DFT results

Q: What does DFT (LDA) give for HfV2C [Cmmm] (on the lattice of HfTi2C)?
A: The electronic density of states near the Fermi level (within about 0.2 eV) is 1.120 states/eV per atom, the avg. Fermi velocity vF is 1.904 10⁵ m/s and the maximum local spin moment is 0.000 μB.

Q: What does DFT-HSE06 give for Sc4PAs3 [Cmmm] (+1.5% uniaxial strain along [010])?
A: The electronic density of states near the Fermi level (within about 0.2 eV) is 0.079 states/eV per atom, the elastic strain energy is 2.588 meV/atom and the σ (uniaxial, tension positive) is 2.711 GPa.

Q: What does r2SCAN+rVV10 give for tetragonal RuLaGe [P4/nmm]?
A: The electronic density of states near the Fermi level (within about 0.2 eV) is 0.754 states/eV per atom.

Task: estimate the AM05 result for tetragonal Ga2La3 [I4/mmm].
Answer: electronic density of states near the Fermi level (within about 0.2 eV) 1.074 states/eV per atom

Task: estimate the LDA (VWN) result for CaRh3SiGe [P-6m2].
Answer: electronic density of states near the Fermi level (within about 0.2 eV) 0.366 states/eV per atom

Task: estimate the DFT-PBEsol result for orthorhombic Ga2InGe [Pmmm] (remark: doubtful: the k-mesh, or the interpolation on it, may be too coarse).
Answer: electronic density of states near the Fermi level (within about 0.2 eV) 0.430 states/eV per atom and avg. Fermi velocity vF 9.395 10⁵ m/s

Q: What does DFT (LDA) give for cubic AuPtScMg [F-43m] (lattice parameters set to MgScPtCu values)?
A: The electronic density of states near the Fermi level (within about 0.2 eV) is 0.426 states/eV per atom and the avg. Fermi velocity vF is 8.559 10⁵ m/s.

Task: estimate the DFT-PBEsol result for orthorhombic Fe2RuOsSr2Si4 [C222] (remark: not the ground state).
Answer: electronic density of states near the Fermi level (within about 0.2 eV) 0.806 states/eV per atom, spin polarization around the Fermi energy -35.80 %, VRH shear modulus G 58.03 GPa, Young's modulus (Voigt–Reuss–Hill average) 143.8 GPa, maximum local spin moment 1.039 μB and polycrystalline Poisson's ratio ν (Hill average) 0.239

Q: What does DFT-r2SCAN give for monoclinic ZrNbS2Te2 [Cm]?
A: The electronic density of states near the Fermi level (within about 0.2 eV) is 0.471 states/eV per atom.

Task: estimate the vdW-DF3-opt1 result for hexagonal SnAgSc [P-6m2].
Answer: electronic density of states near the Fermi level (within about 0.2 eV) 0.567 states/eV per atom and avg. Fermi velocity vF 4.593 10⁵ m/s

Task: estimate the DFT-r2SCAN result for orthorhombic Zr3CuN [Pmmm].
Answer: electronic density of states near the Fermi level (within about 0.2 eV) 0.650 states/eV per atom, Drude plasma energy ħω_p averaged over directions 3.944 eV and orientation-averaged ρλ product 13.41 10⁻¹⁶ Ω m²

Q: What does vdW-DF2 give for tetragonal Ga2PtRu [P4/mmm]?
A: The electronic density of states near the Fermi level (within about 0.2 eV) is 0.306 states/eV per atom.

Q: What does SG4 give for orthorhombic AlZn2 [Cmmm]?
A: The electronic density of states near the Fermi level (within about 0.2 eV) is 0.294 states/eV per atom.

Task: estimate the WC result for hexagonal Nb4B2SnP [P-6m2].
Answer: electronic density of states near the Fermi level (within about 0.2 eV) 0.387 states/eV per atom

Task: estimate the DFT-HSE06 result for ZrPtZn [P-62m].
Answer: electronic density of states near the Fermi level (within about 0.2 eV) 0.493 states/eV per atom

Q: What does DFT-r2SCAN give for AlB2-type HfB2 [P6/mmm] (+0.75% biaxial strain in the (10-10) plane)?
A: The electronic density of states near the Fermi level (within about 0.2 eV) is 0.091 states/eV per atom, the elastic strain energy is 2.154 meV/atom and the average in-plane stress (tensile positive) is 4.610 GPa.